{"compound": "rhombohedral InNi8La3", "space_group": "R3m, No. 160", "method": "DFT-r2SCAN", "reflectivity at 450 nm [%]": 52, "reflectivity at 550 nm [%]": 55, "reflectivity at 633 nm [%]": 56, "reflectivity at 650 nm [%]": 55}
{"compound": "Hf3PdPt2Zn2Al", "space_group": "Amm2", "method": "DFT-r2SCAN", "reflectivity at 450 nm [%]": 55, "reflectivity at 550 nm [%]": 56, "reflectivity at 633 nm [%]": 54, "reflectivity at 650 nm [%]": 53}
{"compound": "hexagonal PdIr2Mg3Y3", "space_group": "P-62m, No. 189", "method": "DFT-r2SCAN", "reflectivity at 450 nm [%]": 56, "reflectivity at 550 nm [%]": 55, "reflectivity at 633 nm [%]": 60, "reflectivity at 650 nm [%]": 60}
{"compound": "monoclinic NiNb2P", "space_group": "P2_1/m, No. 11", "method": "DFT-r2SCAN", "reflectivity at 450 nm [%]": 51, "reflectivity at 550 nm [%]": 51, "reflectivity at 633 nm [%]": 53, "reflectivity at 650 nm [%]": 54}